- ZrMoZn4 in F-43m, neutral Zn vacancy (V_Zn), supercell size: 24 atoms: DFT (r2SCAN) average outward breathing displacement of the defect's nearest neighbours -0.106 Å, maximum atomic displacement in the host lattice 0.122 Å
- orthorhombic silicon disulfide, Li dopant on a Si site (Li_Si), 1 out of 12: DD-PBE0 calculated largest energy gap near the Fermi level 2.186 eV, calculated E_LUMO − E_HOMO 2.038 eV, net spin magnetisation per cell 1 μ_B, largest local spin magnetic moment μ_spin 0.375 μ_B
- δ-Al3Ni2, Cu dopant on a Ni site (Cu_Ni), 1 out of 18: DFT (r2SCAN) a 4.014 Å, cell length c 4.863 Å, average nearest-neighbor distance at the 11-coordinate dopant site 2.563 Å, change in cell volume per atom 0.374 %
- LaAlB2O6 in R-3, S dopant on an O site (S_O), 4.17% S doping: hybrid DFT (HSE06) calculated largest energy gap near the Fermi level 5.944 eV, calculated E_LUMO − E_HOMO 5.944 eV
- GeS2O8 in C2/m, Cl dopant on an O site (Cl_O) (site 3 of 3), 1 out of 24: BLYP+D3 (remark: doubtful: it includes the strain energy of another functional's geometry) energy of substitution 1.8 eV
- NaCl-type magnesium selenide, Sb dopant on a Mg site (Sb_Mg), 1 out of 27: DFT-LDA (remark: doubtful) net spin magnetisation per cell 0.214 μ_B, largest local spin magnetic moment μ_spin 0.052 μ_B
- YRh2Zn2 in P4/mbm: r2SCAN+D3(BJ)-ATM electronic density of states near the Fermi level (within about 0.2 eV) 0.291 states/eV per atom
- CaTiF6 in Fm-3m, (110) surface, 11.6 Å film: DFT (PBEsol) electron affinity (EA) 4.9 eV